Computed values

Si-I, Bi(Si)–Te(Si), q = 0, S = 1/2, approximately C_3v symmetry
functional: HSE06 hybrid DFT
remark: probably depends on the cell's size
net spin on all the Bi atoms: 0.01 electrons
net spin on all the Si atoms: 0.96 electrons
net spin on all the Te atoms: 0.03 electrons

α-Ge, Bi(Ge)–V(Ge), experimental lattice parameters, q = -2, S = 1/2, approximately Cs symmetry
functional: PBEsol on HSE06 geometries
remark: probably depends on the cell's size; sensitive to the k-mesh
net spin on all the Bi atoms: 0.01 electrons
net spin on all the Ge atoms: 0.99 electrons